Calculated properties

CoSi₂ growth by thermal ALD from cobalt acetylacetonate, Co(acac)3, followed by SiH₃N(CH₃)₂ on a CoSi₂(110) surface terminated by both Co and Si (doses: 10 Pa for 2 s then 100 Pa for 10 s, with 5 s purges, acac: acetylacetonate) was studied in a mean-field microkinetic model on optB88-vdW//rev-vdW-DF2 (worse than guessing on published processes) (remark: this model missed its lab check; the model has no sink for the precursor's carbon, so any that stays limits growth; no growth of CoSi2, with solid C favoured; that may be false, as this functional puts deposition too far uphill), where its net Co growth per cycle (100 °C) equals 0.00 atoms/nm², its net Si growth per cycle (100 °C) equals 0.00 atoms/nm², its net Co growth per cycle (200 °C) equals 0.00 atoms/nm², its net Si growth per cycle (200 °C) equals 0.00 atoms/nm², its net Co growth per cycle (300 °C) equals 0.00 atoms/nm² and its net Si growth per cycle (300 °C) equals 0.00 atoms/nm².